Simulation summary

We ran r2SCAN meta-GGA on AgCdAsS4 (I-4) and found that its elastic stiffness constant C13 is 29.40 GPa, its elastic stiffness constant C33 is 43.28 GPa, its elastic stiffness constant C44 is 14.22 GPa, its ν_H is 0.350, its longitudinal wave velocity of the polycrystalline aggregate is 3.346 km s⁻¹ and its polycrystalline shear wave velocity is 1.608 km s⁻¹.